Simulation summary

Crystal & Space group & System & Functional & Remark & Result \\
\hline
VZrS$_3$Se & #8 & - & rVV10 & - & near-Fermi-level density of states (DOS, window half-width ≈ 0.2 eV) 0.506 states/eV per atom; degree of spin polarisation around E$_F$ 92.09 %; maximum atom-resolved spin moment 1.066 Bohr magnetons \\
Zr3Pt2NiGa3 & P-62m & - & HSEsol+SOC & - & near-Fermi-level density of states (DOS, window half-width ≈ 0.2 eV) 0.183 states/eV per atom \\
Hf3MoRu2 & P4/mmm & - & DFT-PBEsol & - & near-Fermi-level density of states (DOS, window half-width ≈ 0.2 eV) 0.655 states/eV per atom; Voigt–Reuss–Hill shear modulus 87.48 GPa; E$_{VRH}$ 228.9 GPa; single-crystal elastic constant C11 330.3 GPa; single-crystal elastic constant C12 148.3 GPa; single-crystal elastic constant C13 123.8 GPa \\
ordered Mg$_{0.5}$Zn$_{1.5}$Pd & #191 & - & DFT (r2SCAN) & - & near-Fermi-level density of states (DOS, window half-width ≈ 0.2 eV) 0.304 states/eV per atom \\
MoAl & #227 & - & DFT-PBEsol & - & near-Fermi-level density of states (DOS, window half-width ≈ 0.2 eV) 0.279 states/eV per atom; direction-averaged Drude plasma frequency 3.572 eV; ρ × λ (directional average) 21.20 10⁻¹⁶ Ω m² \\
CrMn$_2$Ru & #225 & - & PBEsol+SOC & doubtful & near-Fermi-level density of states (DOS, window half-width ≈ 0.2 eV) 0.617 states/eV per atom; maximum atom-resolved spin moment 3.240 Bohr magnetons; max. abs. orbital moment on a single atom 0.033 Bohr magnetons \\
ordered Sc$_2$In$_{0.5}$Al$_{0.5}$ & #187 & - & DFT (r2SCAN) & - & near-Fermi-level density of states (DOS, window half-width ≈ 0.2 eV) 1.266 states/eV per atom; direction-averaged Drude plasma frequency 3.036 eV; free-carrier plasma energy in the ab plane 2.649 eV; intraband plasma energy for polarisation parallel to the c axis 3.690 eV; ρ × λ (directional average) 13.87 10⁻¹⁶ Ω m²; product of resistivity and electron mean free path in the ab plane 18.95 10⁻¹⁶ Ω m² \\
Sc$_4$IrPd$_3$ & #123 & - & hybrid DFT (HSE06) & doubtful & near-Fermi-level density of states (DOS, window half-width ≈ 0.2 eV) 0.443 states/eV per atom \\
HfV$_5$Sn$_2$ & #115 & - & MS-B86bl & - & near-Fermi-level density of states (DOS, window half-width ≈ 0.2 eV) 1.190 states/eV per atom \\
Sn$_2$GePb$_2$ & #166 & - & DFT-PBEsol & - & near-Fermi-level density of states (DOS, window half-width ≈ 0.2 eV) 0.212 states/eV per atom; Voigt–Reuss–Hill shear modulus 15.99 GPa; E$_{VRH}$ 42.17 GPa; single-crystal elastic constant C11 61.37 GPa; single-crystal elastic constant C12 25.18 GPa; single-crystal elastic constant C13 26.64 GPa \\
LaAu$_4$Pd & #216 & - & DFT (LDA) & - & near-Fermi-level density of states (DOS, window half-width ≈ 0.2 eV) 0.511 states/eV per atom \\
NbMoN & #129 & (001) plane strained biaxially by +2% & vdW-DF3-opt2 & - & near-Fermi-level density of states (DOS, window half-width ≈ 0.2 eV) 0.350 states/eV per atom; strain energy 18.91 meV/atom; average in-plane normal stress (+ tensile, − compressive) 11.74 GPa \\
L12 PdCu$_3$ & - & pressurized to 1.5 GPa & DFT (r2SCAN) & - & near-Fermi-level density of states (DOS, window half-width ≈ 0.2 eV) 0.363 states/eV per atom; ⟨v$_F$⟩ 7.336 10⁵ m/s \\
Na$_2$AgAuSe$_2$ & #187 & in the unit cell of Na$_2$AgAuTe$_2$ & WC & - & near-Fermi-level density of states (DOS, window half-width ≈ 0.2 eV) 0.053 states/eV per atom \\
LaScOs & P4/nmm & - & DFT (r2SCAN) & - & near-Fermi-level density of states (DOS, window half-width ≈ 0.2 eV) 0.659 states/eV per atom; direction-averaged Drude plasma frequency 3.070 eV; intraband plasma energy for polarisation parallel to the c axis 3.432 eV; ρλ along the c-axis 20.15 10⁻¹⁶ Ω m² \\
Pt$_3$SeS$_3$Te$_2$ & #156 & - & DFT (r2SCAN) & - & near-Fermi-level density of states (DOS, window half-width ≈ 0.2 eV) 0.319 states/eV per atom \\
TiAuZnAl & #47 & - & MS2 & - & near-Fermi-level density of states (DOS, window half-width ≈ 0.2 eV) 0.532 states/eV per atom; ⟨v$_F$⟩ 4.684 10⁵ m/s \\
PtNi$_3$Al$_4$ & #65 & - & LAK & - & near-Fermi-level density of states (DOS, window half-width ≈ 0.2 eV) 0.392 states/eV per atom \\
TiAl$_2$ & #65 & shear strain of +2.25% between the [100] and [001] directions & hybrid DFT (HSE06) & - & near-Fermi-level density of states (DOS, window half-width ≈ 0.2 eV) 0.294 states/eV per atom; strain energy 2.499 meV/atom; τ 2.279 GPa \\
CaNiAsN & #129 & - & HSE03 & - & near-Fermi-level density of states (DOS, window half-width ≈ 0.2 eV) 0.347 states/eV per atom \\
WZnAl$_2$ & #119 & (001) plane strained biaxially by -1% & SOGGA & - & near-Fermi-level density of states (DOS, window half-width ≈ 0.2 eV) 0.142 states/eV per atom; strain energy 3.643 meV/atom; average in-plane normal stress (+ tensile, − compressive) -4.008 GPa \\
ThCr2Si2-type BaRh$_2$As$_2$ & - & - & hybrid DFT (HSE06) & - & near-Fermi-level density of states (DOS, window half-width ≈ 0.2 eV) 0.422 states/eV per atom \\
Au$_3$Zn$_2$ & #71 & - & MVS & - & near-Fermi-level density of states (DOS, window half-width ≈ 0.2 eV) 0.224 states/eV per atom \\
PtPdCuSn & #119 & - & DFT (r2SCAN) & - & near-Fermi-level density of states (DOS, window half-width ≈ 0.2 eV) 0.336 states/eV per atom; ⟨v$_F$⟩ 8.038 10⁵ m/s; direction-averaged Drude plasma frequency 6.741 eV; free-carrier plasma energy in the ab plane 5.710 eV; intraband plasma energy for polarisation parallel to the c axis 8.432 eV; ρ × λ (directional average) 10.83 10⁻¹⁶ Ω m² \\
CePdP & P63/mmc & - & DFT-PBEsol & - & near-Fermi-level density of states (DOS, window half-width ≈ 0.2 eV) 2.697 states/eV per atom; degree of spin polarisation around E$_F$ 75.44 %; maximum atom-resolved spin moment 0.738 Bohr magnetons \\
Ga$_5$N$_2$AsSb$_2$ & #8 & - & r²SCAN+SOC & - & near-Fermi-level density of states (DOS, window half-width ≈ 0.2 eV) 0.078 states/eV per atom \\
SrCu$_2$Al & #166 & - & hybrid DFT (HSE06) & - & near-Fermi-level density of states (DOS, window half-width ≈ 0.2 eV) 0.418 states/eV per atom; ⟨v$_F$⟩ 7.467 10⁵ m/s; Voigt–Reuss–Hill shear modulus 27.36 GPa; E$_{VRH}$ 69.82 GPa; single-crystal elastic constant C11 130.1 GPa; single-crystal elastic constant C12 41.74 GPa \\
Mg2LaCu & F-43m & - & hybrid DFT (HSE06) & - & near-Fermi-level density of states (DOS, window half-width ≈ 0.2 eV) 0.357 states/eV per atom; ⟨v$_F$⟩ 4.231 10⁵ m/s \\
Nb$_4$Mo$_3$Pt & #47 & (001) plane strained biaxially by +1.5% & hybrid DFT (HSE06) & - & near-Fermi-level density of states (DOS, window half-width ≈ 0.2 eV) 0.471 states/eV per atom; strain energy 8.010 meV/atom; average in-plane normal stress (+ tensile, − compressive) 5.178 GPa \\
WCu$_2$Ag & #123 & in the unit cell of WPd$_2$Ag & vdW-DF3-opt1 & - & near-Fermi-level density of states (DOS, window half-width ≈ 0.2 eV) 0.601 states/eV per atom; ⟨v$_F$⟩ 4.401 10⁵ m/s \\
Ta$_5$Ru & #12 & +1.5% [010] uniaxial strain & DFT-PBEsol & - & near-Fermi-level density of states (DOS, window half-width ≈ 0.2 eV) 0.664 states/eV per atom; strain energy 2.671 meV/atom; uniaxial stress σ (positive in tension) 3.435 GPa \\
CoPtW2P4 & P-3m1 & on the lattice of CoNiW2P4 & r²SCAN+rVV10 & - & near-Fermi-level density of states (DOS, window half-width ≈ 0.2 eV) 0.266 states/eV per atom \\